Calculated properties

1. Ca4ScGa3O10 (P21/c, monoclinic), (010) facet: r2SCAN meta-GGA ionization potential 6.12 eV
2. RbV4O10 (P21/m, monoclinic), (001) facet: r2SCAN meta-GGA ionization potential 3.86 eV
3. KGaSe2 (C2/c, monoclinic), (001) facet: r2SCAN+rVV10 ionization potential 5.21 eV
4. Tl2CuTaTe4 (C2/c, monoclinic), (100) facet: r2SCAN+rVV10 ionization potential 4.63 eV
5. LiBiMgO4 (P4122, tetragonal), (110) facet: r2SCAN+rVV10 ionization potential 6.46 eV
6. Li4Cu2AlSn2BS10 (P2221, orthorhombic), (310) facet: r2SCAN meta-GGA ionization potential 5.22 eV
7. AgBe2AlTe4 (I-42m), (102) surface: r2SCAN+rVV10 ionization potential 5.39 eV
8. Y2SeS2 (Immm), (011) surface: r2SCAN+rVV10 ionization potential 6.21 eV
9. Ca27PdC27Se8 (P-6m2, hexagonal), (11-20) facet: r2SCAN meta-GGA ionization potential 3.32 eV
10. SrCN2 (strontium carbodiimide) (P63/mmc, hexagonal), (10-10) facet: r2SCAN meta-GGA ionization potential 4.94 eV
11. AgTiTaO5 (C2/m, monoclinic), (100) facet: r2SCAN meta-GGA ionization potential 5.78 eV
12. Na3Ba2Th3F18 (Im-3m, cubic), (211) facet: r2SCAN+rVV10 ionization potential 3.13 eV
13. Ba2GaTaO6 (Fm-3m, cubic), (311) facet: r2SCAN meta-GGA ionization potential 5.05 eV
14. Cs2TiI6 (cesium titanium(IV) iodide) (Fm-3m, cubic), (111) facet: r2SCAN meta-GGA ionization potential 5.72 eV
15. Sc2VO5 (Cmc21, orthorhombic), (110) facet: r2SCAN+rVV10 ionization potential 4.35 eV
16. CsAlGeO4 (Pna21, orthorhombic), (100) facet: r2SCAN meta-GGA ionization potential 5.69 eV